DFT results

When Nb₃MoC₃H in P4/mmm is calculated with r2SCAN, the density is 7.96 g/cc, the energy above the convex hull of competing phases is 108 meV atom⁻¹, the cohesive energy of the solid is 6.68 eV/atom and the N(EF) is 0.35 per eV per atom. When HfTaN2 in P63/mmc is calculated with r2SCAN, the density is 14.59 g/cc, the energy above the convex hull of competing phases is 168 meV atom⁻¹ and the N(EF) is 0.45 per eV per atom. We ran r2SCAN on Cu₂LiGe in Fm-3m and found that its density is 6.91 g/cc, its energy above the convex hull of competing phases is 16 meV atom⁻¹, its cohesive energy of the solid is 3.48 eV/atom and its N(EF) is 0.23 per eV per atom. Experiment gives InS (Pnnm) a density of 5.18 g/cm³. We ran r2SCAN on InS in Pnnm and found that its density is 4.45 g/cc, its energy above the convex hull of competing phases is -42 meV atom⁻¹ and its cohesive energy of the solid is 3.38 eV/atom. When InAgBa₂P₂H₂ in Pmna is calculated with r2SCAN, the density is 5.28 g/cc, the energy above the convex hull of competing phases is 24 meV atom⁻¹ and the cohesive energy of the solid is 3.29 eV/atom. In the lab, AlLaO3 (pseudocubic perovskite, R-3c) shows a density of 6.51 g/cm³ (single crystal, 298 K). We ran r2SCAN on AlLaO₃ in Imma and found that its density is 6.51 g/cc, its energy above the convex hull of competing phases is -69 meV atom⁻¹ and its cohesive energy of the solid is 6.83 eV/atom. We ran r2SCAN on CaLaO2(O2) in Cm and found that its density is 4.37 g/cc, its energy above the convex hull of competing phases is 113 meV atom⁻¹ and its cohesive energy of the solid is 5.43 eV/atom. We ran vdW-DF-cx on ordered W₀.₅Mo₀.₅S₄ in P1 and found that its density is 3.96 g/cc and its energy above the convex hull of competing phases is 42 meV atom⁻¹. We ran r2SCAN on Cu5S2Cl3 in Cm and found that its density is 4.31 g/cc, its energy above the convex hull of competing phases is 12 meV atom⁻¹, its cohesive energy of the solid is 3.41 eV/atom and its N(EF) is 0.66 per eV per atom. We ran r2SCAN on ordered Mg₀.₂₅Zn₀.₇₅O in P-43m and found that its density is 5.01 g/cc, its energy above the convex hull of competing phases is 37 meV atom⁻¹ and its cohesive energy of the solid is 4.12 eV/atom. When Sc7Ti4N12 in P-1 is calculated with r2SCAN, the density is 4.40 g/cc, the energy above the convex hull of competing phases is 23 meV atom⁻¹, the cohesive energy of the solid is 6.54 eV/atom and the N(EF) is 0.13 per eV per atom. We ran r2SCAN on SrB₂O₄ in Pccn and found that its density is 3.60 g/cc, its energy above the convex hull of competing phases is 17 meV atom⁻¹ and its cohesive energy of the solid is 6.52 eV/atom. When CuZn2Au3Si2Te8 in P-4 is calculated with HSE06, the density is 6.72 g/cc and the energy above the convex hull of competing phases is 31 meV atom⁻¹. When Ga₃OCl₅ in P-1 is calculated with r²SCAN+rVV10, the density is 2.91 g/cc and the cohesive energy of the solid is 3.45 eV/atom. We ran r2SCAN on ordered RbTa₀.₅Nb₀.₅O₃ in I4mm and found that its density is 6.60 g/cc, its energy above the convex hull of competing phases is 28 meV atom⁻¹ and its cohesive energy of the solid is 6.06 eV/atom. We ran r2SCAN on Zn3Si2O7 in C2221 and found that its density is 4.08 g/cc, its energy above the convex hull of competing phases is 50 meV atom⁻¹ and its cohesive energy of the solid is 5.11 eV/atom.